HSE06 run on BeAg2HfTe3Se (space group P1) finished: energy of formation = -0.52 eV/atom
HSE06 run on ZrMo2NbN4 (space group P4/mmm) finished: theoretical band gap = 0.00 eV
PET-OMat-S (machine-learned potential) run on cubic Cl6 Rb2 S1 (space group #225), under uniaxial strain of +0.5% in the [111] direction finished: volume = 29.6 Å³/atom
PET-OMat-S (machine-learned potential) run on trigonal As2 Cu2 La1 Sr1 (space group #164) (remark: without LO-TO splitting) finished: top optical phonon = 216 cm-1
PET-OMAD-S (machine-learned potential) run on rhombohedral In2 O6 Zn3 (space group #160), biaxial ε_∥ = +3%, (0001) plane (remark: without LO-TO splitting) finished: top optical phonon = 614 cm-1
MACE-MPA-0 (machine-learned potential) run on monoclinic Ca1 O4 Rb2 Th1 (space group #10) finished: lowest optical phonon at the zone centre (negative if imaginary) = 51.22 cm⁻¹
r²SCAN run on rhombohedral Al3 Mo2 Ni1 (space group #166) finished: lowest optical phonon at the zone centre (negative if imaginary) = 141.0 cm⁻¹
SevenNet-0 (machine-learned potential) run on rhombohedral C1 N1 Zr3 (space group #155) (remark: without LO-TO splitting) finished: top optical phonon = 535 cm-1
PBEsol run on tetragonal F1 Li1 Rb2 Te1 (space group #123) (remark: doubtful) finished: mean electronic relative permittivity = 4.439, long-wavelength refractive index (mean over directions) = 2.107
HSE06 run on orthorhombic Ca1 Ge1 (space group #63), biaxial ε_∥ = -3%, (001) plane finished: lowest optical phonon at the zone centre (negative if imaginary) = 101.9 cm⁻¹
HSE06 run on orthorhombic In1 La1 Li4 (space group #65) finished: density of states within about 0.2 eV of the Fermi level = 0.485 states/eV per atom, shear modulus (Hill average) = 16.73 GPa, Young's modulus (Hill average) = 41.92 GPa, Poisson's ratio (Hill average) = 0.253, longitudinal speed of sound in a polycrystal = 3.831 km/s, transverse speed of sound in a polycrystal = 2.202 km/s
r²SCAN run on Heusler NbNi2Ga finished: density = 8.902 g/cm³, mean distance to the nearest neighbour = 2.569 Å, lattice constant a = 5.934 Å, mean distance from the Nb site to its 8 nearest neighbours = 2.569 Å; vs experimental value: a = 5.958 Å (Cu2MnAl type)
HLE17 run on monoclinic Cd1 Cu2 S2 Se2 Si1 (space group #5) finished: hole mass (harmonic mean over directions) = 0.603 m_e
PBEsol run on orthorhombic N2 Ru1 Ti1 V2 (space group #44) (remark: without LO-TO splitting) finished: top optical phonon = 694 cm-1
HSE06 run on Mg3ZnO4 (space group R-3m), -0.8% uniaxial strain along [1-100] finished: theoretical smallest direct gap = 5.227 eV
BLYP+D3(BJ) run on tetragonal Br5 P1 Rb2 (space group #107) finished: bulk modulus = 17 GPa
PBEsol run on monoclinic As6 Mg4 Ta1 V1 (space group #8) finished: hole mass (harmonic mean over directions) = 0.495 m_e, shear modulus (Hill average) = 7.94 GPa, Young's modulus (Hill average) = 22.60 GPa, Poisson's ratio (Hill average) = 0.423, longitudinal speed of sound in a polycrystal = 3.749 km/s
r²SCAN run on tetragonal Al1 As2 Ga2 N1 (space group #119), at a pressure of 2.5 GPa finished: lattice constant a = 3.719 Å, lattice constant c = 15.61 Å, density = 5.080 g/cm³, mean distance to the nearest neighbour = 2.230 Å, shortest distance from N to its first shell of neighbours = 2.085 Å, longest distance from N to its first shell of neighbours = 2.085 Å
MN12-SX run on tetragonal Cl2 Cs2 F4 Pt1 (space group #139), under uniaxial strain of +2% in the [001] direction, other dimensions fixed finished: theoretical smallest direct gap = 3.881 eV
PET-MAD-S 1.6 (machine-learned potential) run on monoclinic Mg2 S1 Se3 (space group #6) (remark: doubtful: the cell is unstable against strain in DFT) finished: shear modulus (Hill average) = 14.40 GPa, Young's modulus (Hill average) = 39.71 GPa, Poisson's ratio (Hill average) = 0.379, longitudinal speed of sound in a polycrystal = 4.441 km/s, transverse speed of sound in a polycrystal = 1.964 km/s, elastic Debye temperature = 230.3 K
rVV10 run on monoclinic Al1 As1 Bi3 Ga3 (space group #6) (remark: doubtful: it includes the strain energy of another functional's geometry) finished: energy of formation = 0.01 eV/atom
N12 run on cubic In1 Pb1 Ti6 (space group #200) finished: volume = 17.7 Å³/atom
vdW-DF2 run on Hf3TaRh2 (space group P4/mmm) finished: volume = 19.4 Å³/atom
PBEsol run on trigonal As2 Na2 Th1 (space group #164) (remark: without LO-TO splitting) finished: top optical phonon = 197 cm-1
rVV10 run on Hf2ZrTe5Se (space group Cm) finished: volume = 30.6 Å³/atom
PBEsol run on MgYScPt2 (space group I-4m2) finished: energy of formation = -0.91 eV/atom
WC run on Pt2NiIn (space group P4/mmm) finished: density of states within about 0.2 eV of the Fermi level = 0.807 states/eV per atom, mean Fermi velocity = 3.174 10⁵ m/s, spin polarisation near the Fermi level = -33.55 %, largest spin moment on one atom = 0.448 μB
LDA (VWN) run on hexagonal Cu3 Sn1 (space group #194), biaxial ε_∥ = -1.5%, (11-20) plane finished: density of states within about 0.2 eV of the Fermi level = 0.279 states/eV per atom
PET-MAD-S 1.6 (machine-learned potential) run on tetragonal Ag1 Au1 Pt1 Zn1 (space group #99) finished: bulk modulus = 125 GPa
HSE06 run on layered hexagonal MgMoN2 finished: theoretical smallest direct gap = 2.404 eV
SevenNet-0 (machine-learned potential) run on ScAu5 (space group F-43m), on the lattice of YAu5 (remark: without LO-TO splitting) finished: top optical phonon = 211 cm-1
optB86b-vdW run on orthorhombic N2 Ti3 Zr1 (space group #74) finished: density of states within about 0.4 eV of the Fermi level = 0.551 states/eV per atom